{"compound": "adsorbate-free Cu(100) surface", "system": "ordered monolayer of the alkyne C12H5F17 (R-C≡CH → RCC* + ½ H2, R = 1H,1H,2H,2H-perfluorodecyl), 1-molecule cell, 3.16 molecules/nm²", "method": "r2SCAN+rVV10 on rev-vdW-DF2 geometries", "remark": "this kind of calculation missed its lab check; such changes were mostly too negative", "coating-induced work function change [eV]": 0.08}
{"compound": "Hf0.5Zr0.5O2/SiO2/(001) Si heterostructure", "system": "Zr atom (bonded to 6 O at 1.96 to 2.35 Å; 2.0 Å from the defect's centre; 0.3 Å into the amorphous SiO2 from the SiO2/Hf0.5Zr0.5O2 interface nearest the channel's lower face) at an O vacancy (charge 0; 0.1 Å into the amorphous SiO2 from the SiO2/Hf0.5Zr0.5O2 interface nearest the channel's lower face) in a stack", "method": "r2SCAN ΔSCF on HSE06 geometries", "remark": "atoms' shifts narrowly missed their lab check; one small model of the interface; without the defect, a final state kept from drawing electrons into an empty level; a final state kept from drawing electrons into an empty level", "Zr 3d BE shift vs. the same atom without the defect [eV]": -1.03}
{"compound": "zinc-blende GaAs", "space_group": "F-43m", "system": "Ga on As's site next to O on As's site, in its lowest form at each charge", "method": "DD-r2SCAN", "(-/0) charge transition level above the VBM [eV]": 0.47, "pressure derivative of the (0/-1) level position above the valence-band maximum [meV/GPa]": -12, "pressure coefficient of the depth of the (0/-1) charge transition level below the conduction band edge [meV/GPa]": 125}
{"compound": "amorphous multicomponent oxide with In, Ga and Zn cations in a mole ratio of 5:1:6", "system": "Zn atom (bonded to 5 O; 3.95 Å from the defect) at interstitial H (charge -1; as H on metal; nearest metals In at 1.9 Å, In at 2.1 Å, Zn at 2.7 Å, Zn at 2.9 Å and In at 3.1 Å)", "method": "LAK on r2SCAN geometries", "remark": "such values missed their lab check; a learned potential made the glass; usually not the lowest form at this charge; the sign means little, as η is near 1", "⁶⁷Zn C_Q [MHz]": 23.4}
{"compound": "the reaction HCOOH* → COOH* + H* on Mo(321) precovered with 1.8 acac per nm²", "system": "1.67 nm² cell, acac: acetylacetonate", "method": "rev-vdW-DF2", "remark": "this method missed its lab check on clean surfaces' barriers; the layer has a lower arrangement that the search missed; the clean surface's cell may differ in width", "transition-state destabilisation relative to the clean surface, both energies referenced to the gas (positive = less stable) [eV]": -0.08}
{"compound": "cubic In2O3", "system": "zinc-aluminum pair (Zn_In–Al_In), charge 0, spin 1/2, on the In site with 6 O at a mean 2.18 Å and the In site with 6 O at a mean 2.19 Å, about C1 symmetry, nucleus: In with 6 O at 2.11 to 2.28 Å, 4.69 Å from the atom with the most spin", "method": "HSE06 hybrid DFT", "remark": "a lower, rearranged state exists; the isotropic part lacks core polarization", "¹¹⁵In hyperfine A-tensor eigenvalue with the smallest absolute value [MHz]": -31.5, "indium-115 hyperfine tensor eigenvalue with the second-largest absolute value [MHz]": -38.1, "¹¹⁵In hyperfine A-tensor eigenvalue with the largest absolute value [MHz]": -38.9}
{"compound": "In3AlAs4", "space_group": "P-43m", "system": "K on In's site, an ordered alloy", "method": "HSE06 hybrid DFT", "remark": "a charge may not be stable", "ZPL energy for hole capture by the -1 charge state [eV]": 0.57, "lattice reorganization energy λ (h⁺ capture, initial q = -1) [eV]": 0.43, "classical barrier ΔEb for non-radiative hole capture in the -1 charge state [eV]": 0.01}
{"compound": "polar orthorhombic (Pca21) Hf0.5Zr0.5O2 with Mg on 6.25% of the cation sites and compensating vacancies on 3.12% of the O sites", "system": "-2% biaxially strained (001) film, disorder represented by a single Hf15Zr15Mg2O62 SQS, concerted polarization flip via Pbcm as the oxygens pass between cations from one side of their plane to the other", "method": "r2SCAN+rVV10", "mean anion displacement relative to the cations [Å]": 0.751, "path-averaged dynamical charge of the anion [e]": -1.95}
{"compound": "bare tungsten (110) substrate", "system": "band of the antisymmetric C-H stretch of CH3 bonded to Si (2 modes per cell) at the reacting site after the step SiMe3(NMe2) → SiMe3* + NMe2*, lateral cell size 1.1 nm²", "method": "r2SCAN+rVV10", "remark": "the product may have lower forms", "average bond length for the stretching mode [Å]": 1.093, "k∥ (Cartesian, interatomic, along the bond) [eV/Å²]": 30.3}
{"compound": "ferroelectric orthorhombic HfO2", "system": "silicon-lanthanum pair (Si_Hf–La_Hf), charge 0, spin 1/2, about C1 symmetry, nucleus: La with 8 O at 2.32 to 2.90 Å, part of the defect, 4.54 Å from the atom with the most spin", "method": "r2SCAN on HSE06 geometries", "remark": "a lower, rearranged state exists; the electron may be partly the host's own", "atomic spin population (Voronoi partitioning) [electrons]": 0.007}
{"compound": "antipolar ZrO2, orthorhombic, SG 61 (Pbca)", "system": "film constrained in plane to the (101) net of the polar phase, biaxially strained by -3%, in its own energetically favored orientation", "method": "r2SCAN+rVV10", "remark": "not checked against measurements", "calculated band gap [eV]": 4.38}
{"compound": "adsorbed acacH (enol) on the bare NiO(100) surface", "system": "molecular adsorption, coverage 0.73 nm⁻²", "method": "r2SCAN+rVV10", "remark": "no Hubbard U", "Q_Bader(adsorbate), net [e]": 0.00, "vacuum level shift upon adsorption [eV]": -0.74, "size of the Hirshfeld-partitioned spin moment on the adsorbed species [μB]": 0.02}
{"compound": "non-crystalline In-Zn oxide of metal composition In:Zn = 5:1", "system": "In atom (bonded to 5 O; 2.88 Å from the defect) at an O vacancy holding two H (charge 0; as two H on metals; the missing O was bonded to 3 In; nearest metals In at 1.8 Å, In at 2.3 Å, In at 2.4 Å, In at 3.1 Å and In at 3.3 Å)", "method": "r2SCAN meta-GGA", "remark": "not checked against measurements; a learned potential made the glass; with the core hole its sign may differ", "initial-state ΔBE(In 1s) vs. the In mean in the defect-free film [eV]": 0.24, "defect-induced initial-state shift in the In 1s binding energy of the same atom [eV]": 0.20}
{"compound": "ordered Hf0.5Zr0.5O2", "space_group": "Pc, #7", "system": "aluminum dopant on a zirconium site (Al_Zr), net spin moment: 1 μB for charge 0, 0 μB for charge -1", "method": "HSE06 hybrid DFT", "remark": "the same atoms are lower as another defect; from an extrapolated curve; such values missed their lab check", "reorganization energy in charge state 0, from the optimized geometry of charge state -1 [eV]": 1.29, "Huang-Rhys parameter for charge state 0, from the relaxed geometry of charge state -1": 38}
{"compound": "surface reaction NiN(ads) → Ni(ads) + N(ads) on Al-terminated Ni2Al3(10-11)", "method": "rev-vdW-DF2", "remark": "the saddle has no imaginary mode on a rigid slab; the saddle is mainly another motion than the bond's breaking", "Ni-N separation at the saddle point for the dissociating bond [Å]": 1.86, "net adsorbate charge at the transition state from Bader analysis [e]": -2.55, "zero-point energy correction to the forward activation energy [eV]": -0.01}
{"compound": "an adlayer of Al(CH3) on Al/Cu-terminated η2-CuAl(001) (axes b < c < a)", "system": "1.23 nm² cell", "method": "r2SCAN+rVV10//rev-vdW-DF2", "remark": "not checked against measurements; lies above a mixture of thinner and denser layers in rev-vdW-DF2", "average formation energy per adsorbate at a coverage of 4.1 nm⁻², relative to bulk Al and gas-phase CH4 and H2 [eV]": 0.06}
{"compound": "Ni at the Σ3(111)[1-10] symmetric tilt CTB of fcc Rh", "system": "substitutional (Rh replaced), solute loading 1.33 atoms per nm²", "method": "PBEsol + Landauer transport", "remark": "the same calculation in r2SCAN missed its lab check on pure metals' clean boundaries; what a magnetic solute adds depends strongly on the functional; the functionals differ on the solute's moment; may not be converged; its magnetic state is unsure", "increase in resistance-area product over the clean boundary [fΩ m²]": 0.0307, "specific resistance (resistance × area) [fΩ m²]": 0.109, "mean electron reflectance [%]": 19.3, "Landauer–Büttiker conductance per unit area [×10¹⁵ S/m²]": 1.775}
{"compound": "(CH3)3CNH2 adsorbed on Ru(0001) precovered with 4.9 C2H5 per nm²", "system": "1.02 nm² cell", "method": "RPBE//rev-vdW-DF2", "remark": "the same calculation in rev-vdW-DF2 missed its lab check on clean surfaces; the layer rearranges into a higher form than its reference, and a lower one may exist; the layer has a lower arrangement that the search missed; the search may have missed a lower arrangement of the layer", "energy of adsorption (negative = exothermic) [eV]": 1.19, "change in adsorbate binding energy from the clean surface (positive = weakened, negative = strengthened) [eV]": 1.50}
{"compound": "aluminum- and chlorine-doped tetragonal Hf0.5Zr0.5O2 (space group P42/nmc) with Al on 6.25% of the cation sites and Cl on 3.12% of the anion sites", "system": "fully relaxed Hf15Zr15Al2O62Cl2 supercell, one special quasi-random structure", "method": "r2SCAN+rVV10", "volume per cation [Å^3]": 33.95}
{"compound": "gas-phase protolysis MoCp2Cl2 + HCOOH → Mo(HCOO)CpCl2 + CpH", "method": "PW6B95-D3(BJ)//ωB97X-D3(BJ)", "remark": "the same calculation in ωB97M-V missed its lab check on transition metals' reaction enthalpies", "molar reaction enthalpy ΔrH at T = 298 K [kJ/mol]": 59.6}
{"compound": "ZrSSe/SnSe2 heterobilayer (ZrSSe on top, ordered Se-Zr-S from the bottom) under interlayer sliding from AbC AbC to AbC BcA stacking", "system": "stacking notation starts at the bottom, capitals mark anions, common in-plane lattice imposed on the layers", "method": "r2SCAN+rVV10", "remark": "not checked against measurements", "AbC AbC-stacked interlayer binding energy [meV/Å²]": 16.96, "Eb for sliding from AbC AbC stacking [meV per unit cell]": 22.59, "area-normalized sliding barrier from AbC AbC stacking [meV/Å²]": 1.833, "ΔE_slide out of AbC BcA stacking [meV per unit cell]": 8.28, "max. interlayer shear stress τ_max leaving AbC AbC stacking order [MPa]": 369}
{"compound": "O vacancy close to the Ge(001)/Al2O3 interface", "system": "Al2O3 on the top face of Ge(001), site bonded to 1 Al plus 2 Ge in the amorphous Al2O3, 0.4 Å from interface 1", "method": "r2SCAN meta-GGA", "remark": "one site in one model; one charge is only metastable; includes a wider rearrangement of the stack; the carrier is trapped on other atoms nearby; its rebonding leaves an atom further out short of a bond; not converged with the cell's size; the same calculation in HSE06 missed its lab check", "0/-1 trap level above the germanium valence band edge [eV]": 0.71, "0/-2 trap level above the germanium valence band edge [eV]": 0.56}
{"compound": "ordered In0.5Ga0.5As", "system": "primary knock-on indium atom, CuAu-ordered zinc blende, PKA bonded to 4 As, 144-atom supercell, 0 K, recoil along [-0.48 -0.73 1], 14° from the nearest bond direction, impact parameter 0.6 Å to the As atom 2.5 Å ahead, single trajectory at E_PKA = 10.9 eV", "method": "r2SCAN molecular dynamics", "displacement of the primary knock-on atom from its lattice site at 7.85 fs [Å]": 0.33, "displacement of the primary knock-on atom from its lattice site at 10.56 fs [Å]": 0.44, "displacement of the primary knock-on atom from its lattice site at 16.32 fs [Å]": 0.66, "displacement of the primary knock-on atom from its lattice site at 23.13 fs [Å]": 0.87, "displacement of the primary knock-on atom from its lattice site at 34.17 fs [Å]": 1.08, "displacement of the primary knock-on atom from its lattice site at 50.65 fs [Å]": 1.24}
{"compound": "non-crystalline In-Ga oxide of metal composition In:Ga = 1:5", "system": "Ga atom (with a share of the trapped electrons; neighbours O at 1.89, 1.89 and 1.94 Å; nearest metal Ga at 2.49 Å; 4.55 Å from the defect) at an O vacancy holding one H (charge -1; as H on metal; the missing O was bonded to 3 Ga; nearest metals Ga at 1.6 Å, Ga at 1.8 Å, Ga at 2.5 Å, Ga at 3.4 Å and Ga at 3.6 Å)", "method": "r2SCAN ΔSCF", "remark": "not checked against measurements; a learned potential made the glass; metals trap two of the electrons, and in HSE06 such forms are almost never as stable as charge +1; without the cell's charged background, about 0.2 eV higher per unit of positive charge", "core-electron binding energy shift ΔCEBE of Ga 2p from the Ga mean in the defect-free film [eV]": -0.49}